Task: estimate the r2SCAN meta-GGA result for barium tetragermanate-type BaSi₄O₉ in No. 150.
Answer: largest phonon frequency in the Brillouin zone 1132 cm-1, zone-center wavenumber ν_LO of the highest longitudinal mode 1105 cm-1, average phonon wavenumber 522 cm-1, Θ_D from the first moment of the phonon DOS 1001 K, largest frequency gap in the phonon band structure 69 cm-1 and phonon zero-point energy E_ZP 97.0 meV/atom